- perovskite BaTiO3 with 1 Zn for Ti and 2 Ta for Ti in 8 formula units, lowest arrangement found, stress-free, space group Cm, pseudocubic axes a ≤ b ≤ c: r²SCAN+rVV10 (remark: this method missed its lab check; the cell is polar, so this may be a frozen ferroelectric's response) soft-mode frequency along a 106 cm-1, soft-mode frequency along b 89 cm-1, soft-mode frequency along c 89 cm-1, soft-mode share of the ionic permittivity along a 0.34, soft-mode share of the ionic permittivity along b 0.15, soft-mode share of the ionic permittivity along c 0.15
- entrance-channel complex of the gas-phase WF6 + Si(NH2)(OSiH3)3 → W(NH2)F5 + SiF(OSiH3)3 reaction, singlet; second reactant: a molecular model of an amino group on oxide; surface modeled: silicon oxynitride: ωB97M-V//ωB97X-D3(BJ) (remark: not checked against measurements) enthalpy at 298 K relative to the separated reactants -36.3 kJ/mol
- amorphous In-Ga-Zn oxide (In:Ga:Zn = 3:1:1), In atom (bonded to 6 O; 2.70 Å from the defect) at interstitial H (charge -1; as a hydroxyl; nearest metals In at 2.7 Å, In at 2.7 Å, In at 2.7 Å, In at 2.8 Å and Ga at 3.1 Å): r2SCAN (remark: not checked against measurements; a learned potential made the glass; metals trap two of the electrons, and in HSE06 such forms are almost never as stable as charge +1; includes a lasting rearrangement of the glass; without the cell's charged background, about 0.2 eV higher per unit of positive charge; with the core hole its sign may differ) initial-state In 1s binding-energy shift (relative to its element's mean in the defect-free film) -0.48 eV, initial-state In 1s binding-energy shift (relative to the same atom without the defect) 0.15 eV
- C on N's site with added H near the interface of Al2O3 on GaN(0001), 4.1 Å into the GaN from interface 1, the Ga face, (0001), of GaN against Al2O3: TASK (remark: one site in one model; shallow levels aren't counted) stable charge across the gap of GaN 0.00 e
- amorphous In-Zn mixed oxide with a molar In-to-Zn ratio of 1:5, O atom (of a hydroxyl; neighbours Zn at 1.99 Å (which has 4 O), Zn at 2.04 Å (4 O), Zn at 2.10 Å (5 O); H at 0.966 Å; 0.97 Å from the defect) at interstitial H (charge +1; as a hydroxyl; nearest metals Zn at 2.3 Å, Zn at 2.4 Å, Zn at 2.4 Å, Zn at 2.5 Å and Zn at 2.9 Å), broadening = 1 eV, energy calibrated to expt. ZnO peak: r²SCAN with a full core hole (remark: not checked against measurements; a learned potential made the glass; includes a lasting rearrangement of the glass) peak cross-section of the O K-edge absorption (1st of 5 peaks) 1.11 Mb, peak cross-section of the O K-edge absorption (2nd of 5 peaks) 0.94 Mb, peak cross-section of the O K-edge absorption (3rd of 5 peaks) 0.89 Mb, peak cross-section of the O K-edge absorption (4th of 5 peaks) 0.62 Mb, peak cross-section of the O K-edge absorption (5th of 5 peaks) 0.45 Mb
- Ta at the coincidence interface of Mo(110) with two sheets of graphene, solute density one per 1.12 nm², 16:22 coincidence cell, 6.2° rotation, graphene strained by -0.1% and -2.6%: RPBE+D4 (remark: the same calculation in r2SCAN missed its lab check; an idealized interface, with no sites tried inside the graphene; its dispersion energy is unsure; its electronic state is unsure) Rice-Wang change in the work of separation per solute atom (negative if embrittling) (solute on the Mo fracture surface) -0.25 eV
- amorphous Ga-Zn mixed oxide with a molar Ga-to-Zn ratio of 1:5, Zn atom (bonded to 4 O; 2.79 Å from the defect) at interstitial H (charge -1; as H on metal; nearest metals Zn at 1.8 Å, Zn at 1.8 Å, Zn at 2.6 Å, Zn at 2.8 Å and Zn at 2.8 Å): HSE06 on r²SCAN geometries (remark: such values missed their lab check; a learned potential made the glass; usually not the lowest form at this charge) quadrupole coupling C_Q of ⁶⁷Zn -23.6 MHz
- zinc-blende SiGe [F-43m, no. 216], point defect Cd_Si, an ordered alloy, charge -1, spin 1/2, about Cs symmetry, nucleus: Ge with 4 Si at 2.39 to 2.40 Å, 3.79 Å from the atom with the most spin: PBEsol on HSE06 geometries (remark: sensitive to the k-mesh) net spin on the atom (in its Voronoi cell) 0.025 electrons
- reaction Mo((CH3)3CN)2(N(CH3)2)2* → Mo((CH3)3CN)2(CH3NCH2)(N(CH3)2)* + H* on Mo(321) precovered with 3.0 N(CH3)2 per nm², lateral cell area: 1.67 nm²: harmonic transition-state theory on rev-vdW-DF2 (remark: this method missed its lab check on clean surfaces' barriers; the program warned about an electronic state; an adsorbed state may be short-lived; may be too fast, as any rise to the separated fragments isn't counted; further bonds break past the saddle) log10 of the forward rate constant in s⁻¹ (200 °C) -2.1, log10 of the forward rate constant in s⁻¹ (300 °C) -0.7, log10 of the forward rate constant in s⁻¹ (400 °C) 0.3
- α-Al2O3 [R-3c], La on Al's site next to a vacancy of O, in its lowest form at each charge: HSE06 (remark: the supercell may bias an open shell's anisotropy; not checked against measurements) change in formation energy at a hydrostatic volume change of -1.5% (charge +1, Fermi level at the valence band top) 336 meV, change in formation energy at a hydrostatic volume change of +1.5% (charge +1, Fermi level at the valence band top) -334 meV, change in formation energy at -2% biaxial strain in the (001) plane (charge +1, Fermi level at the valence band top) 935 meV, change in formation energy at +2% biaxial strain in the (001) plane (charge +1, Fermi level at the valence band top) -747 meV, change in formation energy at -1% strain under uniaxial stress along [100] in the most favourable orientation (charge +1, Fermi level at the valence band top) 130 meV, change in formation energy at +1% strain under uniaxial stress along [100] in the most favourable orientation (charge +1, Fermi level at the valence band top) -157 meV
- Ge(100)-p(2×2) (clean, buckled dimers), S atom (bonded to 2 H, and to Ge of the surface) of intact adsorbed H2S, θ = 0.78 nm⁻²: PBEsol ΔSCF on r²SCAN+rVV10 geometries (remark: its lab check passed, but had no case like this; less sure, as electrons probably drifted into a level that the hole pulls down) core-level S 2p3/2 binding energy (from the vacuum level of the adsorbate-free surface, calibrated to one measured line) 169.05 eV
- single O vacancy near where noncrystalline Al2O3 meets the (11-20) face of ZnO, 1.7 Å into the amorphous Al2O3 from interface 1, total charge +2, reaction: H in the O vacancy + H on a nearby anion → the vacancy + H2: HISS + transition-state theory with a kT/h prefactor (remark: one path at one site in one model; not checked against measurements) log10 of the zero-point-corrected forward rate per second (at 125 °C) 7.2, log10 of the zero-point-corrected forward rate per second (at 400 °C) 9.8, log10 of the zero-point-corrected reverse rate per second (at 125 °C) 6.4, log10 of the zero-point-corrected reverse rate per second (at 400 °C) 9.3
- the reaction 5 MoI4(g) + 3 SiCl4(g) + 6 H2(g) → Mo5Si3(s) + 10 I2(g) + 12 HCl(g): ωB97M(2) with measured sublimation enthalpies and rev-vdW-DF2's formation energy of the solid (remark: the same calculation in ωB97M-V missed its lab check) reaction enthalpy at 298 K 9.53 eV
- Hf-on-In substitutional defect near the amorphous HfO2/amorphous In3GaZn2O8 heterointerface, 3.1 Å into the amorphous In3GaZn2O8 from interface 1, at a site bonded to 5 O, Fermi level at the VBM of amorphous In3GaZn2O8, against hcp Hf and tetragonal In: r2SCAN (remark: one site in one model; not checked against measurements) formation energy (charge +1) -6.37 eV
- α-cristobalite SiO2(101) with 4.9 single silanols per nm², reaction O-WF5* + BH3 → O-WHF4* + BH2F (ligand swap with a co-reactant; following O-H* + WF6 → O-WF5* + HF; the grafted W is bonded to one O of the surface), 1.63 nm² cell: transition-state theory on ωB97M-V//r²SCAN+rVV10 (remark: not checked against measurements; a higher saddle may lie on the way; a lower path may exist; the products lie above the transition state; this method's largest rise lies between other states) log10 of the rate constant of crossing the barrier in s⁻¹ (from the adsorbed state, 300 °C) 6.0, log10 of the rate constant of crossing the barrier in s⁻¹ (from the adsorbed state, 400 °C) 6.9
- HfCp2Me2 adsorbed on bare θ-TaN(0001), ending in Ta, molecular adsorption, coverage 1.12 nm⁻²: r²SCAN+rVV10 (remark: partly dissociated, with a bond stretched by over 18%; the surface is metastable, as it has a lower form; at best metastable, as a reacted form is lower in r2SCAN+rVV10) deformation energy of the surface 0.28 eV, deformation energy of the adsorbate 11.14 eV, interaction energy of the deformed adsorbate and surface -15.29 eV, nonlocal dispersion term of the adsorption energy -1.32 eV